First-principles data

## an O vacancy with added F near the interface of monoclinic HfO2(001) on amorphous SiO2, 0.2 Å into the monoclinic HfO2 from interface 1
HISS results
remark: one site in one model; a metastable level in HSE06; the defect moves or rebonds away from this site; includes a wider rearrangement of the stack; its depth differs with its charge; the same calculation in HSE06 missed its lab check
thermodynamic transition level ε(+1/0) referenced to the valence band maximum of monoclinic HfO₂: 5.07 eV
thermodynamic transition level ε(0/-1) referenced to the valence band maximum of monoclinic HfO₂: 5.11 eV